Computed values

Crystal	Space group	Theory	Result
Pd2Pt5Ag	Pbam	r2SCAN	plasma frequency 4.26 eV; rms Fermi velocity 2.69 ×10⁵ m/s; resistivity times mean free path 8.90 ×10⁻¹⁶ Ω m²; lowest plasma frequency 4.05 eV; highest plasma frequency 4.52 eV; resistivity times mean free path along best axis 7.77 ×10⁻¹⁶ Ω m²
Hf2Sc3Zr	P21/m	r2SCAN	plasma frequency 2.73 eV; rms Fermi velocity 2.17 ×10⁵ m/s; resistivity times mean free path 16.1 ×10⁻¹⁶ Ω m²; lowest plasma frequency 2.55 eV; highest plasma frequency 2.96 eV; resistivity times mean free path along best axis 12.8 ×10⁻¹⁶ Ω m²
Mg2Pt	Pnma	r2SCAN	plasma frequency 6.05 eV; rms Fermi velocity 9.25 ×10⁵ m/s; resistivity times mean free path 13.0 ×10⁻¹⁶ Ω m²; lowest plasma frequency 5.75 eV; highest plasma frequency 6.39 eV; resistivity times mean free path along best axis 12.0 ×10⁻¹⁶ Ω m²
Mg	R-3m	r2SCAN	plasma frequency 7.43 eV; rms Fermi velocity 11.3 ×10⁵ m/s; resistivity times mean free path 10.6 ×10⁻¹⁶ Ω m²; lowest plasma frequency 7.20 eV; highest plasma frequency 7.87 eV; resistivity times mean free path along best axis 9.76 ×10⁻¹⁶ Ω m²
CuPt5Zn6	P2/m	r2SCAN	plasma frequency 6.57 eV; rms Fermi velocity 10.8 ×10⁵ m/s; resistivity times mean free path 12.8 ×10⁻¹⁶ Ω m²; lowest plasma frequency 5.72 eV; highest plasma frequency 7.93 eV; resistivity times mean free path along best axis 9.00 ×10⁻¹⁶ Ω m²
CrSi2Zr	Immm	r2SCAN	plasma frequency 1.97 eV; rms Fermi velocity 2.44 ×10⁵ m/s; resistivity times mean free path 33.4 ×10⁻¹⁶ Ω m²; lowest plasma frequency 1.83 eV; highest plasma frequency 2.18 eV; resistivity times mean free path along best axis 26.5 ×10⁻¹⁶ Ω m²
Ga3IrLa3	C2/m	r2SCAN	plasma frequency 2.34 eV; rms Fermi velocity 2.59 ×10⁵ m/s; resistivity times mean free path 25.0 ×10⁻¹⁶ Ω m²; lowest plasma frequency 2.27 eV; highest plasma frequency 2.43 eV; resistivity times mean free path along best axis 23.3 ×10⁻¹⁶ Ω m²
NaSrPd4	F-43m	r2SCAN	plasma frequency 3.81 eV; rms Fermi velocity 5.03 ×10⁵ m/s; resistivity times mean free path 17.8 ×10⁻¹⁶ Ω m²